| Formula | Space group | Case | Theory | Remark | Result |
|---|---|---|---|---|---|
| InGaZnO₄ (amorphous, low density, 4.75 g/cm³) | - | O atom (bonded to 1 In and 2 Ga; 2.57 Å from the defect) at an O vacancy (charge +2; the missing O was bonded to 3 In; nearest metals In at 2.3 Å, In at 2.5 Å, In at 2.7 Å, Ga at 3.2 Å and Ga at 3.6 Å) | HSE06 on r2SCAN geometries | such values missed their lab check; a learned potential made the glass | ¹⁷O C_Q 5.79 MHz |
| Ta at the Mo(110)/N-terminated wurtzite AlN(0001̄) coincidence interface | - | 1 solute per 0.84 nm², 6:5 surface unit cell match, twist angle 19.5°, AlN strain 1.4% and -0.6% | RPBE | not checked against measurements; an idealized interface, with no sites tried inside the AlN | energy change on moving the solute from a substitutional site in bulk Mo to the most stable segregation site -0.17 eV |
| hexagonal gallium nitride | - | silicon–vacancy complex (Si_Ga–Vac_Ga), charge 0, spin 1, about C1 symmetry, nucleus: Ga with 4 N at 1.93 to 1.95 Å, 3.89 Å from the atom with the most spin | DFT-HSE06 | the ground state is unsure; the isotropic part lacks core polarization | Fermi contact term for ⁶⁹Ga -48.3 MHz; ⁶⁹Ga anisotropic hyperfine parameter b (A∥ = a + 2b) 1.76 MHz |
| methylated a-SiO₂ (SiOCH model) with 2.8 Si-CH₃ and 1.4 OH per nm² | - | reaction O-H* + AsH3 → O-AsH2* + H2, 1.45 nm² periodic slab model | optB88-vdW//r2SCAN+rVV10 | not checked against measurements; one patch of a glass that a learned potential made; the slab may have a lower form | ΔE_rxn (separated reactants → adsorbed products) 0.06 eV; overall energy change of reaction from isolated reactants to isolated products 0.14 eV; energy required to desorb the gaseous product 0.08 eV |
| BHCl2 adsorbed on Ru(0001) | - | - | optB88-vdW//rev-vdW-DF2 | the same calculation in rev-vdW-DF2 missed its lab check | adsorption energy ΔE_ads (exothermic negative) -1.99 eV; formation energy E_f with respect to gaseous HCl, BH₃ and H₂ -3.78 eV |
| gas-phase bond fission of GeFI₂ yielding GeFI + I | - | - | CCSD(T)//ωB97X-D3(BJ) | not checked against measurements | energy required to break the bond at T = 0 K 0.77 eV |
| antipolar o-ZrO₂ (Pbca) with 18.8% La cation substitution compensated by 4.69% vacancies on the O sublattice | - | no applied stress, one SQS realization with cell contents Zr₂₆La₆O₆₁ | r2SCAN+rVV10 | - | volume per cation site 35.67 Å^3 |
| first intermediate in the aqueous cleavage of the Si-O bond of Si(OH)3-OC2H5 (a cluster model of deposited SiO2) by HF2⁻ | - | 3 further explicit waters, etchant at 1 mol/L, associative path; at this point: adduct | ωB97M-V/SMD//B3LYP-D4 | - | WBI of the Si–O bond to the leaving group 0.54; intrinsic atomic orbital partial charge on the central silicon atom 1.90 e; IAO partial charge of the leaving oxygen atom -0.74 e; Wiberg bond index of the newly formed Si–F bond 0.47 |
| Pt₂CuIn | P4/mmm | - | RPBE | - | lattice parameter along the a axis 4.107 angstrom; lattice parameter c 3.8536 angstrom |
| zinc blende indium arsenide | - | arsenic-site fluorine, charge-neutral defect, F relaxed from the lattice site to an interstitial-like position next to a vacancy | DFT-HSE06 | rough, as a distortion around the defect is nearly unstable | F–In stretching force constant for the 2 nearest In atoms among the neighbors of F and of its initial site 2.9 eV/Å²; F–In bond-stretching force constant (3rd to 4th closest In atoms among the neighbours of F and of its original site) -0.2 eV/Å² |
| diamond cubic silicon | - | tantalum interstitial defect, ground-state structure at each charge state q | DFT-HSE06 | the spin is unsure | trace of the relaxation volume tensor for q = +1, E_F at the VBM 8.9 Å^3; relaxation volume ΔV_rel of the +1 charge state, Fermi energy at the conduction band edge 6.1 Å^3; change in formation energy per unit tensile biaxial strain in the (001) plane for charge state +1 with the Fermi level at the valence band maximum -68 meV/%; dE^f/dε under [110] uniaxial tension, charge state +1, E_F = E_V -32 meV/% |
| titanium nitride | Fm3̄m | suspended (110)-oriented film, 0.45 nm in thickness,, thickness 3 ML, temperature 300 K, current direction [11̄0] | DFT-r2SCAN | not checked against measurements | Sharvin conductance per width G_Sh/W at a Fermi-level offset of -0.2 eV 4.94 G₀/nm; Sharvin conductance per width G_Sh/W at a Fermi-level offset of -0.1 eV 5.21 G₀/nm; Sharvin conductance per width G_Sh/W at a Fermi-level offset of +0.1 eV 6.24 G₀/nm; Sharvin conductance per width G_Sh/W at a Fermi-level offset of +0.2 eV 6.97 G₀/nm |
| β-Si₃N₄(0001) with mixed OH/NH termination (6.0 and 6.0 groups per nm², respectively) | - | reaction O-H* + Ru(EtCp)(dmpd) → O-Ru(EtCp)* + Hdmpd (Ru(EtCp)(dmpd) = (2,4-dimethylpentadienyl)(ethylcyclopentadienyl)ruthenium), lateral cell area 1.50 nm², under 10 Pa of gas | transition-state theory on HSE06-D3(BJ)//r2SCAN+rVV10 | r2SCAN+rVV10 missed its lab check on sticking probabilities; the slab has a lower form | log10 of the net rate per site in s⁻¹ at 150 °C, for this reaction in the absence of competing ones -8.1; log10 of the net rate per site in s⁻¹ at 250 °C, for this reaction in the absence of competing ones -5.4; log10 of the net rate per site in s⁻¹ at 350 °C, for this reaction in the absence of competing ones -3.8; log10 of the net rate per site in s⁻¹ at 450 °C, for this reaction in the absence of competing ones -3.1 |
| CH₂CH(CH)O* → CH₂CH(C)O* + H* on Mo(111) | - | - | rev-vdW-DF2 | this method missed its lab check | activation energy from the adsorbed reactant 0.24 eV |
| the gas-phase reaction Si(CH3)3(NHSi(CH3)3) + SiH(OSiH3)3 → SiH(CH3)3 + Si(CH3)3(NHSi(OSiH3)3) | - | second reactant: a molecular model of a hydride; surface modeled: silica | r2SCAN-D4//ωB97X-D3(BJ) | not checked against measurements | activation enthalpy ΔH‡ at 298 K for the singlet pathway from isolated reactants 120.7 kJ mol⁻¹ |
| N on O's site in amorphous In-Zn oxide (In:Zn = 1:2) | - | at an O site originally bonded to Zn at 1.95 Å, Zn at 1.98 Å, In at 2.17 Å, In at 2.28 Å | DD-PBE0 | a learned potential made the glass; not checked against measurements, and a related check on crystals missed; one site in one model | reaction energy for filling the oxygen vacancy with ½N₂ (charge state 0 → -1, Fermi level at the CBM, negative if favorable) 1.20 eV; reaction energy for filling the oxygen vacancy with ½N₂ (charge state +2 → -1, Fermi level at the CBM, negative if favorable) 2.55 eV |
| 3C-silicon carbide | F4̄3m | hydrogen interstitial defect, 3C, q = +1, Cs symmetry | DFT-r2SCAN | - | length of the defect's H-C bond 1.114 angstrom; net μ_spin 0 Bohr magnetons |
| amorphous In-Ga oxide (In:Ga = 1:5) | - | Ga atom (bonded to 4 O; 3.74 Å from the defect) at an O vacancy holding one H (charge -1; as H on metal; the missing O was bonded to 3 Ga; nearest metals Ga at 2.1 Å, Ga at 2.2 Å, Ga at 2.3 Å, Ga at 3.1 Å and Ga at 3.7 Å) | HSE06 on r2SCAN geometries | such values missed their lab check; a learned potential made the glass; metals trap two of the electrons, and in HSE06 such forms are almost never as stable as charge +1; includes a lasting rearrangement of the glass | ⁷¹Ga quadrupolar coupling constant C_Q -12.3 MHz |
| clean monoclinic HfO₂(1̄11) slab | - | surface Hf atom (bonded to 6 O, and to C of the adsorbate; 0.9 Å below the adsorbate-free surface's top heavy atom) beside intact adsorbed ZnEt2, surface concentration Γ = 0.76 nm⁻² | HSE06 ΔSCF on r2SCAN+rVV10 geometries | its lab check passed, but had no case like this; its calibration, in a metal, may not carry over; less sure for a transition metal in a compound | E_B(Hf 4f7/2) (adsorbate-free surface E_vac = 0, calibrated to one experimental line) 21.58 eV |
| monoclinic (P21/c) ZrO2 with Y on 12.5% of the cation sites and W on 6.25% of the cation sites | - | stress-free, one quasi-random Zr26Y4W2O64 cell | DFT-r2SCAN | not checked against measurements | calculated energy band gap (counting any defect levels) 2.84 eV |
| face-centered cubic rhodium | - | interstitial oxygen diffusion, path: the lowest for long-range travel | DFT-r2SCAN | the same calculation in PBEsol missed its lab check | pressure derivative of the migration barrier, dE_m/dP 0.7 Å^3; rate of change of the diffusion barrier with equibiaxial tensile strain in the (111) plane, lowest value over orientations -130 meV/%; dE_m/dε for in-plane biaxial strain, (111) plane (ε > 0 in tension, max. over orientations) 20 meV/%; strain derivative of the migration barrier for uniaxial stress along [100] (tensile strain positive) -5 meV/% |
| clean TiN(100) versus amorphous SiO₂ with a surface OH density of 4.1 per nm² | - | initial uptake of MoCl5 after the inhibitor benzotriazole (100 Pa; a layer with a one-molecule gap in each cell wherever it stays), p_precursor = 10 Pa | transition-state theory on optB88-vdW//r2SCAN+rVV10 (no better than guessing on published processes) | r2SCAN+rVV10 missed its lab check on sticking probabilities; first steps on ideal surfaces, not a film's selectivity; one patch of a glass that a learned potential made; the slab has a lower form; this approach missed its lab check on selectivity; uptake on SiO2 may be too low; uptake on TiN(100) is rough | log10 of the uptake rate ratio, TiN(100) versus SiO₂, 250 °C -8.3 |
| removal of PH₃ from gaseous Fe(CO)₃(PH₃) to leave Fe(CO)₃ | - | - | B2GP-PLYP-D3(BJ)//ωB97X-D3(BJ) | not checked against measurements; a ground state's spin is unsure; spin-contaminated | energy required to break the bond at T = 0 K 1.09 eV |
| wurtzite-structure Al₀.₆₇Sc₀.₃₃N with 12.5% anion-site occupancy by oxygen and 4.17% charge-compensating metal-site vacancies | - | fully relaxed, one Al₃₀Sc₁₆N₄₂O₆ SQS, uniform switching through the layered hexagonal (P6_3/mmc) structure | DFT-PBEsol | the same calculation in r2SCAN+rVV10 missed its lab check; real films switch at far lower fields | forward-switching intrinsic E_c, from the steepest gradient of the energy–polarization path 9.8 MV/cm; intrinsic coercive field for backward switching, from the steepest slope of the energy path 9.5 MV/cm |
| the gas-phase reaction SiCl3CH3 → SiCl2CH2 + HCl | - | - | optB88-vdW//PBE0-D3(BJ) | the same calculation in ωB97M-V missed its lab check on main-group barriers; the saddle lies below the separated products | one-step enthalpy of activation, 298 K 309.7 kJ mol⁻¹ |
| rutile-phase TiO₂ doped substitutionally with 1 Ba in place of Ti and interstitially with 2 H per 16 formula units | - | lowest-energy configuration found, relaxed to zero stress, space group P1, ideal rutile axes with a ≤ b, single domain at 0 K and constant strain | DFT (LDA) | the same calculation in r2SCAN+rVV10 missed its lab check; the rutile cell is partly reconstructed; the rutile cell can't hold a distortion that may lower it; the cell is polar, so this may be a frozen ferroelectric's response; undoped rutile TiO2 comes out much too soft | lowest eigenvalue of ε(0) 54.1; intermediate principal component of the diagonalized static dielectric tensor 114; largest principal static dielectric constant 211 |
| Al | Fm-3m | Ta on Al's site | DFT-PBEsol | this method missed its lab check | isotropic elastic dipole (positive for lattice expansion) -0.1 eV |
| m-zirconia | - | interstitial zinc diffusion, path: the lowest for long-range travel within one plane, charge +2 | DFT-HSE06 | a rival form or path lies close; not checked against measurements | lowest principal component of the activation elastic dipole tensor, transition state minus the orientation average of the ground state (positive if the crystal expands) -4.4 eV; ΔP_2 (ΔP_1 ≤ ΔP_2 ≤ ΔP_3), principal values of the saddle-point elastic dipole minus the orientation-averaged ground-state dipole, positive = expansive 17.1 eV; max. principal value of the migration dipole tensor, transition state minus orientational average of the ground state (> 0 for expansion) 21.5 eV |
| a-Al₂O₃ (7.2 OH/nm²) | - | Ru atom (bonded to 8 C) of intact adsorbed RuCpEt(CO)2, surface concentration Γ = 0.90 nm⁻² | r2SCAN+rVV10 | one small patch, and a learned potential made the glass; the surface is metastable, as it has a lower form | shortest Ru–C bond length 1.83 angstrom; d_max(Ru–C) 2.30 angstrom; vertical position with respect to the top non-H surface atom prior to adsorption 1.6 angstrom |
| MoNCl/β-Mo₂N(001) (mixed Mo/N termination) | - | - | rev-vdW-DF2 | this method missed its lab check | formation energy relative to Mo(s), HCl(g), NH₃(g) and H₂(g) -1.24 eV |
| F_O defect in amorphous Ga₂O₃ | - | 3-fold O site, pre-defect bonds to Ga of 1.79/1.86/1.98 Å | DFT-r2SCAN | a learned potential made the glass; not checked against measurements; one site in one model; the ion has left its site, so it's more like an interstitial near a neutral vacancy | (−/+) thermodynamic transition level below the conduction band edge -0.37 eV |
| HfZrO4 | Pc | Cu on Hf's site, polar orthorhombic phase, Hf and Zr in alternate (001) planes, charge +1, spin 2, about C1 symmetry, nucleus: Zr with 7 O at 2.04 to 2.30 Å, 3.62 Å from the atom with the most spin | r2SCAN on HSE06 geometries | not checked against measurements; this charge is never the stable one; a lower, rearranged state exists | C_Q(⁹¹Zr) 20.2 MHz |